Computed values

Q: What does r2SCAN meta-GGA give for triclinic Cu2HgPbS3Se in P1 (P1 order with 50% unlike pairs)?
A: The density is 6.412 g/cm³, the mean distance to the nearest neighbour is 2.376 Å, the lattice constant a is 6.911 Å, the lattice constant b is 6.992 Å and the lattice constant c is 8.052 Å.

Task: estimate the DFT-LDA result for tetragonal Au6CuPd in I4/mmm.
Answer: computed band gap 0.0 eV

Task: estimate the PET-OMat-S (machine-learned potential) result for orthorhombic LiOPV in Pmma (remark: doubtful: it relaxed to a cell whose proportions differ from the given one's by over 8%).
Answer: volume 14 Å³/atom

Task: estimate the r2SCAN meta-GGA result for trigonal ordered Si0.5Sn0.5 in P3m1 (-0.75% biaxial strain in the (0001) plane).
Answer: volume 27 Å³/atom